Computed values

compound  symmetry  method  result
K3Ni(CO3)(PO4)  Pmmn  r2SCAN+U  field gradient Vzz (Ni) 1.12 ×10²¹ V/m²; field gradient's asymmetry (Ni) 0.18; quadrupole coupling size (Ni) 4.40 MHz; highest NQR line (Ni) 2.21 MHz; field gradient Vzz (C) 2.85 ×10²¹ V/m²; field gradient's asymmetry (C) 0.17
Ba2MgZn4Ge3  P-4m2  DFT (r2SCAN)  mean interband ε2 from 800 to 2500 nm 19
Pd₅GaSb  P4/mmm  DFT (r2SCAN)  electrons per atom (filled shells, Pd 4d) 9.3; band centre from the Fermi level (filled shells, Pd 4d) -3.11 eV; electrons per atom (filled shells, Ga 4s) 1.2; band centre from the Fermi level (filled shells, Ga 4s) -6.69 eV; electrons per atom (filled shells, Ga 4p) 2.0; band centre from the Fermi level (filled shells, Ga 4p) -4.06 eV
CoPdPt  Cmcm  DFT (r2SCAN)  absorption of a small sphere in water (400 to 700 nm) 12 μm²/μm³; absorption of a small sphere in water (700 to 1350 nm) 2.9 μm²/μm³
SrNi₂Ge  P6₃/mmc  DFT (r2SCAN)  formation energy -0.41 eV per atom
Hf₄CoPd  P4/mcc  DFT (r2SCAN)  field gradient Vzz (Hf) 17.7 ×10²¹ V/m²; field gradient's asymmetry (Hf) 0.70; quadrupole coupling size (Hf) 1442 MHz; highest NQR line (Hf) 293 MHz; field gradient Vzz (Co) -0.47 ×10²¹ V/m²; field gradient's asymmetry (Co) 0.00
YPtIn5  P4/mmm  DFT (r2SCAN)  absorption of a small sphere in water (400 to 700 nm) 13 μm²/μm³; absorption of a small sphere in water (700 to 1350 nm) 5.1 μm²/μm³
Zr₃CoNiCuAl₃  P-6  DFT (r2SCAN)  log moment slope with log volume 13.6; hydrostatic bulk modulus 138 GPa
Ti₂PtGa  P4/mmm  DFT (r2SCAN)  log moment slope with log volume 0.87; hydrostatic bulk modulus 159 GPa
Cs₃AlTe₃  P2₁/c  r2SCAN+rVV10 shifted to the HSE06 gap  refractive index at long wavelengths 2.12; electronic permittivity 4.50; refractive index at 589 nm 2.25; birefringence at long wavelengths 0.048; birefringence at 589 nm 0.061; Abbe number 12
CsK₃In₂Cl₆  C2/m  r2SCAN+rVV10  electrons per atom (filled shells, Cs 5p) 6.0; band centre from the valence band top (filled shells, Cs 5p) -7.09 eV; electrons per atom (filled shells, K 3p) 6.0; band centre from the valence band top (filled shells, K 3p) -12.27 eV; electrons per atom (filled shells, In 5s) 1.9; band centre from the valence band top (filled shells, In 5s) -1.93 eV
Zr2NiGa3  Cm  DFT (r2SCAN)  elastic constant (C46) -2.6 GPa